Within r²SCAN, a Si vacancy near the interface of a HfO₂/SiO₂ bilayer on Si₀.₇₅Ge₀.₂₅(001) strained to match Si (Si₀.₇₅Ge₀.₂₅ side of interface 4, 1.6 Å in, lower Si₀.₇₅Ge₀.₂₅ (001) face against SiO₂, 4 Si first neighbours) (remark: one site in one model; one charge is only metastable; includes a wider rearrangement of the stack; the same calculation in HSE06 missed its lab check) is found to have a defect transition level (-1/-2) above EV of Si₀.₇₅Ge₀.₂₅ of 0.70 eV. Within HISS, interstitial H near the interface of SiO2 on relaxed Si0.75Ge0.25(001) (d = 8.6 Å from interface 1 into Si₀.₇₅Ge₀.₂₅, q = +1: 2 Si neighbours, q = -1: 1 Si neighbours) (remark: one site in one model; a metastable level in HSE06; its depth differs with its charge; the same calculation in HSE06 missed its lab check) is found to have a defect transition level (0/-1) above EV of Si₀.₇₅Ge₀.₂₅ of 0.55 eV. Within TASK, a vacant Si site near the interface between a pseudomorphic Si₀.₇₅Ge₀.₂₅ layer and its Si(001) substrate (3.4 angstroms inside the silicon from interface 1) (remark: one site in one model; the same calculation in HSE06 missed its lab check) is found to have a defect transition level (-1/-2) above EV of Si₀.₇₅Ge₀.₂₅ of 0.42 eV.